{"compound": "rhombohedral ordered In0.2Al0.8N", "space_group": "R3m, no. 160", "method": "LDA", "formation energy [eV/atom]": -1.37}
{"compound": "trigonal Li3F2Cl", "space_group": "P-3m1, no. 164", "method": "MS1", "formation energy [eV/atom]": -2.50}
{"compound": "tetragonal ordered GaAs0.75Sb0.25", "space_group": "I-42m, no. 121", "method": "PBEsol", "formation energy [eV/atom]": -0.25}
{"compound": "cubic Cu4NbCd", "space_group": "F-43m, no. 216", "method": "PBEsol", "formation energy [eV/atom]": 0.10}
{"compound": "orthorhombic IrSiGe", "space_group": "Pmn2_1, no. 31", "method": "vdW-DF-cx", "remark": "doubtful: it includes the strain energy of another functional's geometry", "formation energy [eV/atom]": -0.34}
{"compound": "cubic Li7P", "space_group": "Fm-3m, no. 225", "method": "BLYP", "formation energy [eV/atom]": -0.17}
{"compound": "tetragonal ordered Mg0.75Zn0.25Se", "space_group": "I-42m, no. 121", "method": "r2SCAN+rVV10+SOC", "formation energy [eV/atom]": -1.28}
{"compound": "YNiB2", "space_group": "Amm2", "method": "r2SCAN", "formation energy [eV/atom]": -0.40}